Calculated properties

r2SCAN+rVV10//rev-vdW-DF2 gives the reaction Ta(CH3O)5(g) + 2 SiH3N(CH3)2(g) → TaSi2(s) + 2 CH3NCH2(g) + 5 CO(g) + 23/2 H2(g) (remark: this method missed its lab check, putting depositions too far uphill) an electronic reaction energy of 14.41 eV, a reaction free energy with each gas at 1 bar (200 °C) of 2.67 eV, a reaction free energy with each gas at 1 bar (300 °C) of 0.71 eV and a reaction free energy with each gas at 1 bar (400 °C) of -1.27 eV.

optB88-vdW//rev-vdW-DF2 gives the reaction Mo(acac)3(g) + 9 O2(g) → Mo(s) + 9 CO2(g) + 6 CO(g) + 21/2 H2(g) (acac: acetylacetonate) (remark: this method missed its lab check, putting depositions too far uphill) an electronic reaction energy of -25.14 eV, a reaction free energy with each gas at 1 bar (200 °C) of -37.11 eV, a reaction free energy with each gas at 1 bar (300 °C) of -39.14 eV and a reaction free energy with each gas at 1 bar (400 °C) of -41.19 eV.

rev-vdW-DF2 gives the reaction Ru(C6H6)(chd)(g) + 12 NH3(g) → Ru(s) + 12 HCN(g) + 19 H2(g) (chd: 1,3-cyclohexadiene) (remark: this method missed its lab check, putting depositions too far uphill) an electronic reaction energy of 24.77 eV, a reaction free energy with each gas at 1 bar (200 °C) of 8.67 eV, a reaction free energy with each gas at 1 bar (300 °C) of 6.23 eV and a reaction free energy with each gas at 1 bar (400 °C) of 3.75 eV.

rev-vdW-DF2 gives the reaction IrCl(CO)3(g) + 1/2 Zn(C2H5)2(g) → Ir(s) + 1/2 ZnCl2(g) + 1/2 C2H4(g) + 1/2 C2H6(g) + 3 CO(g) (remark: this method missed its lab check, putting depositions too far uphill) an electronic reaction energy of 1.20 eV, a reaction free energy with each gas at 1 bar (200 °C) of -0.88 eV, a reaction free energy with each gas at 1 bar (300 °C) of -1.27 eV and a reaction free energy with each gas at 1 bar (400 °C) of -1.66 eV.

rev-vdW-DF2 gives the reaction 5/9 Al3Sc(s) + AlH(CH3)2(g) → 2/3 Al4C3(s) + 5/9 ScH2(s) + 53/18 H2(g) (remark: this method missed its lab check, putting depositions too far uphill) an electronic reaction energy of -0.79 eV, a reaction free energy with each gas at 1 bar (200 °C) of -1.80 eV, a reaction free energy with each gas at 1 bar (300 °C) of -1.91 eV and a reaction free energy with each gas at 1 bar (400 °C) of -2.03 eV.

r2SCAN+rVV10//rev-vdW-DF2 predicts that the reaction Rh(Me-amd)(CO)2(g) + 4 H2O(g) → Rh(s) + 2 CO2(g) + 2 HCN(g) + 2 CO(g) + 15/2 H2(g) (Me-amd: N,N'-dimethylacetamidinate) (remark: this method missed its lab check, putting depositions too far uphill) has an electronic reaction energy of 7.58 eV, a reaction free energy with each gas at 1 bar (200 °C) of 0.88 eV, a reaction free energy with each gas at 1 bar (300 °C) of -0.17 eV and a reaction free energy with each gas at 1 bar (400 °C) of -1.24 eV.

RPBE//rev-vdW-DF2 predicts that WSi2(s) growth from the gas-phase reactants WO2Cl2 + 5 SiH2Cl2 with SiCl2, 2 SiO and 10 HCl as gaseous by-products (remark: this method missed its lab check, putting depositions too far uphill) has an electronic reaction energy of 9.82 eV, a reaction free energy with each gas at 1 bar (200 °C) of 5.25 eV, a reaction free energy with each gas at 1 bar (300 °C) of 4.35 eV and a reaction free energy with each gas at 1 bar (400 °C) of 3.46 eV.

rev-vdW-DF2 predicts that the reaction Ni(iPr-amd)2(g) + 2 SiH4(g) → NiSi2(s) + 2 CH3CH(CH3)NC(CH3)NC(CH3)CH3(g) + 5 H2(g) (iPr-amd: N,N'-diisopropylacetamidinate) (remark: this method missed its lab check, putting depositions too far uphill) has an electronic reaction energy of -0.64 eV, a reaction free energy with each gas at 1 bar (200 °C) of -3.70 eV, a reaction free energy with each gas at 1 bar (300 °C) of -4.25 eV and a reaction free energy with each gas at 1 bar (400 °C) of -4.80 eV.